{"formula": "ordered Cs0.5K0.5PtTe2", "sg": "Cm, No. 8", "xc": "r²SCAN+rVV10", "total magnetic moment per atom [μB per atom]": 0.0}
{"formula": "LiO6TaTe", "sg": "P-1, No. 2", "xc": "DFT-r2SCAN", "volume [Å³/atom]": 11}
{"formula": "CuO2V", "sg": "C2/c, No. 15", "xc": "r²SCAN+U", "total magnetic moment per atom [μB per atom]": 0.0}
{"formula": "H13Li5Ni2", "sg": "P4/m, No. 83", "xc": "DFT-r2SCAN", "volume [Å³/atom]": 9}